Simulation summary

Nb on Hf's site next to a vacancy of O in monoclinic HfO2 (P21/c) (charge -1, spin 1, on the O site with 4 Hf at a mean 2.20 Å, about C1 symmetry, nucleus: Hf with 7 O at 2.04 to 2.26 Å, 3.41 Å from the atom with the most spin) was studied in DD-PBE0 on HSE06 geometries (remark: hardly checked against measurements for such a metal; the isotropic part lacks core polarization), where its ¹⁷⁷Hf Fermi contact hyperfine interaction equals 9.03 MHz and its dipolar ¹⁷⁷Hf hyperfine coupling constant T (A∥ = a_iso + 2T) equals -0.19 MHz.